| compound | space group | theory | result |
|---|---|---|---|
| cubic Mg-Hf-Ni-Ir compound MgHfNiIr | F-43m, cubic | r²SCAN | B0 167 GPa |
| Ce2Pt8P | Amm2 | r²SCAN | average Bader volume per Ce atom 19.1 Å3; average Bader volume per Pt atom 18.9 Å3; average Bader volume per P atom 12.8 Å3 |